Computed values

formula & symmetry & case & theory & remark & result \\
\hline
individual Ti adatom on Ta(110) at +1.5% (tensile) in-plane biaxial strain & - & - & RPBE & not checked against measurements; functionals disagree on its spin & activation energy for adatom hopping along the easiest direction 0.287 eV \\
rutile titanium dioxide & P42/mnm & point defect Ir_Ti, net magnetization 2 μB (q = +1), 1 μB (q = 0) & r2SCAN & depends on the cell's size; such values missed their lab check & Franck–Condon energy EFC in final charge state +1, from the ground-state geometry of initial charge state 0 0.60 eV; Huang–Rhys factor for lattice relaxation after the charge-state change 0 → +1, evaluated in charge state +1 12; energy of the effective phonon mode at charge +1, 1D configuration coordinate for the +1/0 transition 37 meV; Franck–Condon energy EFC in final charge state 0, from the ground-state geometry of initial charge state +1 0.57 eV; Huang–Rhys factor for lattice relaxation after the charge-state change +1 → 0, evaluated in charge state 0 12; energy of the effective phonon mode at charge 0, 1D configuration coordinate for the +1/0 transition 36 meV \\